{"compound": "α-cristobalite SiO2(101) with 4.9 single silanols per nm²", "system": "etch step (*CH2)(*O)2SiF + HF(g) + NH3(g) → (*CH2)(*O)SiF2 + *OH + NH3(g) (HF breaking the Si-O back bond, with NH3 as the proton's relay; CH2 in place of one of the site's O neighbours), 1.63 nm² cell", "method": "RPBE//r2SCAN+rVV10", "remark": "r2SCAN+rVV10 missed its lab check on barriers; a better way to the gas may need less; a lower adsorbed state, with the proton already passed, may exist", "overall barrier (largest rise from any state to a later one, desorption included) [eV]": 1.58}
{"compound": "F-covered amorphous HfO2 (6.7 F atoms/nm²)", "system": "ligand transfer F* + Ga(NMe2)3 → NMe2* + GaF(NMe2)2, which hands NMe2 to a top Hf atom (originally bonded to 5 F and 1 O), 1.19 nm² supercell", "method": "r2SCAN+rVV10", "remark": "this method missed its lab check on barriers; a higher saddle may lie on the way; a lower path may exist; one patch of a glass that a learned potential made; the product has a lower form; the surface is metastable, as it has a lower form", "overall barrier (largest rise from any state to a later one, desorption included) [eV]": 2.86}